rVV10 predicts that C8H4Cl2N2 (C2/c, monoclinic) has a me* of 3.59 m_e.